compound & space group & system & functional & remark & result \\
\hline
TiVMoCo & F$\bar{4}$3m, cubic & - & PBEsol & - & electronic density of states near the Fermi level (within about 0.4 eV) 0.816 states/eV per atom \\
ICl (iodine monochloride) & Cm, monoclinic & Br-on-Cl substitution (2-fold site), 1/16 substitution & rVV10 & doubtful: it relaxed to a cell whose proportions differ from the given one's by over 8% & energy of substitution 0.0 eV \\
(11$\bar{2}$0) FrOsF$_{6}$ surface & R$\bar{3}$, rhombohedral & slab thickness = 8.1 Å & r2SCAN & - & maximum spin magnetic moment on a single atom 1.658 μ_B \\
TaIrSi & Pnma & (110) surface, 6.5 Å film & r2SCAN & - & electronic density of states near the Fermi level (within about 0.2 eV) 0.564 states/eV per atom \\